Calculated properties

| Formula | Space group | Case | observed | Functional | Remark | Result |
|---|---|---|---|---|---|---|
| a free-standing (111) film of 5 cation layers cut from non-polar orthorhombic (Pbcn) HfO2 | - | indexed on a 4.9 × 5.7 × 5.2 Å cell, at +1.5% biaxial strain, bare | - | r2SCAN on r2SCAN+rVV10 geometries | not checked against measurements; it may have no barrier to the lower form; only metastable | E$_{surf}$ (mean of both faces, relative to the equally strained crystal) 1.48 J/m^2; E$_{rel}$ (ref. bulk m-phase, P21/c, at zero strain) 562.8 meV per cation; absolute vacuum-level difference between the two surfaces 0.00 eV |
| cobalt(20$\bar{2}$1) | P6$_{3}$/mmc | vicinal, unreconstructed, terrace plane: (10$\bar{1}$0), terrace termination: short d$_{12}$, edge termination: 2nd lowest PBEsol energy, min. CN: 6 (Co) | Co (phase not stated): mean surface energy 2.282 J/m² (high temperature, printed temperature unit doubtful) | RPBE on rescaled PBEsol geometries | not checked against measurements | E$_{surf}$ 2.35 J/m^2 |
| free-standing rutile (P42/mnm) GeO$_{2}$(101) slab with 6 cation layers | - | 2×1 slab, +2 O (as peroxide) per surface per 46 Å² cell | - | r2SCAN on r2SCAN+rVV10 geometries | not checked against measurements | E$_{surf}$ (mean of both faces, relative to the crystal and free O2 at 0 K) 2.20 J/m^2; total energy referenced to the bulk P42/mnm rutile phase and isolated O$_{2}$ molecules (T = 0 K) 530.4 meV per cation; reaction energy per O added to the bare film as a peroxide from O$_{2}$ (negative if favourable) 0.593 eV; absolute vacuum-level difference between the two surfaces 0.00 eV |
| free-standing rutile (P42/mnm) TiO$_{2}$(001) slab with 10 cation layers | - | 2×2 cell (84 Å²), 4 O on each side, each exchanged for 2 F | - | r2SCAN on r2SCAN+rVV10 geometries | not checked against measurements | E$_{surf}$ (mean of both faces, relative to the crystal and free HF and H2O at 0 K) -0.21 J/m^2; E(products) − E(reactants) per O replaced by 2 F when the clean slab reacts with HF and liberates H$_{2}$O -2.159 eV; absolute vacuum-level difference between the two surfaces 0.02 eV |
| unsupported ($\bar{2}$01) thin film of β-phase (C2/m) Ga$_{2}$O$_{3}$ with a thickness of 4 cation layers | - | indices in the a, b, c = 12.2, 3.0, 5.8 Å setting, adsorbate-free | - | PBEsol on r2SCAN+rVV10 geometries | not checked against measurements | E$_{surf}$ (mean of both faces) 0.93 J/m^2 |
| free-standing (110) slab of polar orthorhombic (Pca21) Hf$_{0.5}$Zr$_{0.5}$O$_{2}$ with 4 cation layers | - | polar axis: c, ordering: alternate Hf and Zr planes, adsorbates: none | - | HSE06 on r2SCAN+rVV10 geometries | not checked against measurements; it may have no barrier to the lower form; only metastable | E$_{surf}$ (mean of both faces) 1.51 J/m^2; E$_{rel}$ (reference: bulk monoclinic P21/c) 934.8 meV per cation; absolute vacuum-level difference between the two surfaces 0.01 eV |
| free-standing (110) slab of tetragonal (P42/nmc) ZrO$_{2}$ with 6 cation layers | - | indexing cell 3.6 Å × 3.6 Å × 5.2 Å, HCl uptake of 1 per 26 Å² per side | - | r2SCAN+rVV10 | not checked against measurements; it may have no barrier to the lower form; only metastable | E$_{surf}$ (mean of both faces, relative to the crystal and free HCl at 0 K) 0.98 J/m^2; E − E$_{ref}$ (ref.: bulk monoclinic P21/c with isolated HCl at 0 K) 330.5 meV per cation; E$_{rel}$ with respect to the lowest minimum located for this film 148 meV per cation |
| a free-standing (110) film of 10 cation layers cut from zinc blende (F-43m) GaN | - | indexed on a 4.5 × 4.5 × 4.5 Å cell, 2×2 cell, with 6 H2O taken up on each face per 57 Å² cell | - | LDA on r2SCAN+rVV10 geometries | the same calculation in r2SCAN+rVV10 missed its lab check | E$_{surf}$ (mean of both faces, relative to the crystal and free H2O at 0 K) -1.39 J/m^2; total-energy change on adsorption per H$_{2}$O added to the pristine slab (negative if stabilizing) -2.094 eV |